With transition-state theory on optB88-vdW//r2SCAN+rVV10, we obtain for the reaction Ru(EtCp)2 → C14H17Ru* + H* (by C-H scission; Ru(EtCp)2 = bis(ethylcyclopentadienyl)ruthenium) at a full inhibitor layer of benzoic acid (bound by PhCOOH → C7H5O2* + ½ H2; 1.9 per nm²) on bare Ru(0001) (1.57 nm² cell, gas at 10 Pa) (remark: not checked against measurements; assumes that the H is carried off; the inhibitors move aside, over an unknown barrier; with estimated vibrations) a log10 of the net rate per site in s⁻¹ at 150 °C, ignoring competing reactions of -7.0, a log10 of the net rate per site in s⁻¹ at 250 °C, ignoring competing reactions of -6.0 and a log10 of the net rate per site in s⁻¹ at 350 °C, ignoring competing reactions of -5.2.
With transition-state theory on rev-vdW-DF2//r2SCAN+rVV10, we obtain for an inhibitor layer of benzaldehyde (bound by benzaldehyde → benzaldehyde*) on clean TiN(100) surface (inhibitor coverage 0.6 nm⁻² (molecules), 1.78 nm² cell) (remark: r2SCAN+rVV10 missed its lab check on layers' densities and losses) a log10(k$_{des}$/s⁻¹) for molecular desorption at 150 °C of 0.5, a log10(k$_{des}$/s⁻¹) for molecular desorption at 250 °C of 4.1, a log10(k$_{des}$/s⁻¹) for molecular desorption at 350 °C of 6.5 and a log10(k$_{des}$/s⁻¹) for molecular desorption at 450 °C of 8.2.
Calculations on the reaction [C5H8N]* + Hf(NMe2)4 → NMe2* + [C5H8N]Hf(NMe2)3* (Hf(NMe2)4 = tetrakis(dimethylamido)hafnium) at a full inhibitor layer of pentanenitrile (bound by BuCN → C5H8N* + ½ H2; 2.7 per nm²) on bare W(110) (1.48 nm² cell) with r2SCAN+rVV10 (remark: not checked against measurements; the top may be a constrained point on the way into the layer) yield a transition-state level, with the zero of energy at the separated reactants of 0.43 eV and an E$_{TS}$ − E$_{IS}$, with the adsorbed state as initial state (IS) of 1.35 eV.
With transition-state theory on optB88-vdW//r2SCAN+rVV10, we obtain for the reaction Cl* + Hf(OtBu)4 → OtBu* + HfCl(OtBu)3 (Hf(OtBu)4 = tetrakis(tert-butoxo)hafnium) on chlorinated monoclinic HfO2(-111), with 2.3 terminal Cl and 6.9 bridging Cl per nm² (1.31 nm² cell, gas at 10 Pa) (remark: r2SCAN+rVV10 missed its lab check on sticking probabilities; a higher saddle may lie on the way; crowded by its periodic images; includes the strain of a crowded layer) an Arrhenius activation energy for reaction from the adsorbed state (250 °C) of 2.05 eV, a decadic logarithm of the rate coefficient in s⁻¹ for reaction out of the adsorbed state at 250 °C of -11.1, a log10 k$_r$ (reverse reaction, k$_r$ in s⁻¹) at 250 °C of -11.1 and a log10 of the fraction of impinging molecules that react at 250 °C of -18.8.
Calculations on the reaction C7H5O2* + H* → PhCOOH at a full inhibitor layer of benzoic acid (bound by PhCOOH + OH* → C7H5O2* + H2O; 3.4 per nm²) on a-SiO$_2$ slab with 4.1 surface OH per nm² (surface cell area 1.45 nm²) with transition-state theory on r2SCAN+rVV10 (remark: this method missed its lab check on layers' densities and losses; one patch of a glass that a learned potential made; the slab has a lower form; with estimated vibrations) yield an E$_A$ (Arrhenius) for volatile product desorption at 250 °C of 0.82 eV, a log10 of the prefactor of desorption of the gaseous product in s⁻¹ at 250 °C of 17.3 and a log10 k in s⁻¹ for the product desorption step at 250 °C of 9.4.
Calculations on the reaction Cu(dmap)2 → C10H23CuN2O2* + H* (by C-H scission; Cu(dmap)2 = bis(1-dimethylamino-2-propoxo)copper) on bare Cu(111) surface (cell footprint 1.48 nm², gas pressure set to 10 Pa) with transition-state theory on r2SCAN+rVV10 (remark: this method missed its lab check on sticking probabilities; a lower, reacted state exists; assumes that the H is carried off; with estimated vibrations) yield a log10 of the net rate per site in s⁻¹ at 150 °C, ignoring competing reactions of 0.6, a log10 of the net rate per site in s⁻¹ at 250 °C, ignoring competing reactions of 2.9, a log10 of the net rate per site in s⁻¹ at 350 °C, ignoring competing reactions of 4.0 and a log10 of the net rate per site in s⁻¹ at 450 °C, ignoring competing reactions of 4.1.